Simulation summary

With r2SCAN+rVV10//rev-vdW-DF2, we obtain for HCOOH(ad) → CHOH(ad) + O(ad) on Mo(110) with toluene precoverage 1.1 nm⁻² (1.75 nm² cell) (remark: not checked against measurements) a ΔEr (each adsorbed species calculated separately) of -1.12 eV.
With r2SCAN, we obtain for Beᵢ migration in zinc-blende indium monophosphide (path: the lowest for long-range travel, charge +2) a migration energy ΔEm of 1.06 eV.
With rev-vdW-DF2, we obtain for the reaction (CH3)2NNH2* → CH3N(CH2)NH2* + H* on Ir(111) precovered with 3.1 acac per nm² (1.61 nm² cell, acac: acetylacetonate) (remark: this method missed its lab check on clean surfaces' barriers; the layer has a lower arrangement that the search missed; the layer rearranges into a higher form than its reference, and a lower one may exist; the search may have missed a lower arrangement of the layer; it binds differently on the clean surface; the clean surface's cell may differ in width) a ΔEa,app (covered − clean), with gas-phase reference states of 1.66 eV.
Calculations on the Li-B pair (Li_Al–B_Al) in wurtzite aluminium nitride [P6₃mc, #186] (charge 0, spin 1, about C1 symmetry, nucleus: Li with 4 N at 1.89 to 2.33 Å, part of the defect, 2.33 Å from the atom with the most spin) with PBEsol on HSE06 geometries yield an a_iso(⁷Li) of -5.14 MHz, an axial component b of the ⁷Li hyperfine tensor (A∥ = A_iso + 2b) of -0.86 MHz, a CQ(⁷Li) of 0.35 MHz and a Voronoi spin population of the atom of 0.057 electrons.
With LAK on r2SCAN geometries, we obtain for carbon-doped c-BN (F-43m) (C on 1.56% of B sites, 1.3×10²¹ C atoms per cm³) (periodic array of neutral dopants, at the undoped r2SCAN lattice, site symmetry 3m, no spin-orbit coupling) (remark: not checked against measurements; other states lie between the host-like edges) a theoretical occupied–unoccupied gap of the doped cell on the sampled k-grid of 1.547 eV.
Calculations on C on Si's site next to F on O's site in α-quartz SiO2 [P3221] (net spin 1 μB at charge 0 and 0 μB at charge -1, in a metastable form at charge -1) with HSE06 (remark: it has rearranged away from the named sites; such energies were too low in their lab check) yield a vertical excitation energy from the defect level to the CBM, initial charge state -1 of 3.31 eV and a vertical photoluminescence energy for hole capture at charge -1 of 4.51 eV.
With HSE06 on r2SCAN geometries, we obtain for an In atom (bonded to 6 O; 3.19 Å from the defect) at interstitial H (charge +1; as a hydroxyl; nearest metals In at 2.7 Å, In at 2.7 Å, In at 2.7 Å, In at 3.2 Å and In at 3.2 Å) in amorphous InGaZnO_x (In/Ga/Zn molar ratio 10/1/1) (remark: such values missed their lab check, which had only other elements; a learned potential made the glass; the structure isn't a minimum in HSE06) a nuclear quadrupole interaction constant C_Q(¹¹⁵In) of -109 MHz.
With LAK on r2SCAN geometries, we obtain for an O atom (bonded to 2 In and 1 Zn; to 3 In and 1 Zn without the defect; 2.92 Å from the defect) at interstitial H (charge -1; as H on metal; nearest metals Zn at 1.7 Å, In at 2.2 Å, In at 2.4 Å, Zn at 3.1 Å and In at 3.1 Å) in amorphous In-Zn oxide (In:Zn = 5:1) (remark: such values missed their lab check; a learned potential made the glass; usually not the lowest form at this charge; includes a lasting rearrangement of the glass; the sign means little, as η is near 1) a C_Q (e²qQ/h) of ¹⁷O of 4.72 MHz.
With r2SCAN, we obtain for vacancy-assisted Rh migration in zirconium boride [P6/mmm, #191] (on Zr's site, paired with a vacancy of Zr) a q_Bader(Rh) at the transition state of -0.32 e, a m_Rh at the TS of 0 μ_B, a V_rel (saddle point) of 0.5 Å³, a shortest Rh-B interatomic distance at the saddle point of 2.25 Å and a shortest Rh-Zr interatomic distance at the saddle point of 2.65 Å.
Calculations on the net deposition reaction ZrF₄ (g) + 4 SiH₃N(CH₃)₂ (g) -> ZrSi₂ (s) + 4 CH₃NCH₂ (g) + 2 SiF₂ (g) + 8 H₂ (g) with optB88-vdW//rev-vdW-DF2 (remark: this method missed its lab check, putting depositions too far uphill) yield a ZPE-uncorrected reaction energy (electronic energies only) of 8.07 eV, a reaction free energy at 200 °C with each gas at 1 bar of 1.70 eV, a reaction free energy at 300 °C with each gas at 1 bar of 0.58 eV and a reaction free energy at 400 °C with each gas at 1 bar of -0.55 eV.
Calculations on a Si atom (in I3Si; bonded to 3 I, and to N of the surface) of the adsorbed product of the step N-H* + SiI4 → N-SiI3* + HI on Si₃N₄(0001) (β phase, NH₂: 6.0 nm⁻², NH: 6.0 nm⁻²) (coverage 0.67 per nm²) with r2SCAN on r2SCAN+rVV10 geometries (remark: the product may have lower forms) yield a Bader effective charge of silicon in the ground state of 2.32 e, a Bader charge of Si with the core hole (hole charge included) of 1.18 e and an adsorbate Bader electron gain in the core-hole state (overstates charge transfer) of 0.39.
Calculations on a Si atom (bonded to 4 N at 1.66 to 1.87 Å; 1.8 Å from the defect's centre; 2.9 Å into the amorphous Si3N4 from the interface at the N face (000-1) of Al0.25Ga0.75N) at an N vacancy (charge +1; 2.3 Å into the amorphous Si3N4 from the interface at the N face (000-1) of Al0.25Ga0.75N) in a stack of polar-oriented Al₀.₂₅Ga₀.₇₅N with Si₃N₄ overlayers with HSE06 ΔSCF (remark: atoms' shifts narrowly missed their lab check; one small model of the interface; includes a wider rearrangement of the stack; a bond of the stack has broken; a lower structure may be missing; the frozen core made Si's shifts 12% too large in test molecules) yield a ΔEB(Si 2p) relative to the same atom in the defect-free system of -0.04 eV.